Computed values

r²SCAN+rVV10 predicts that NpAs (Fm-3m) has an enthalpy of formation of -1.32 eV atom⁻¹.